[DFT (PBEsol)] MgAlCH in No. 123, +1.5% uniaxial strain along [110]: unit-cell parameter a = 3.033 Å, c lattice constant = 4.320 Å, mass density = 2.688 g/cm^3, mean NN distance = 2.120 Å, minimum distance from Al to its nearest neighbors = 2.120 Å, longest Al–neighbour distance in the first coordination sphere = 2.169 Å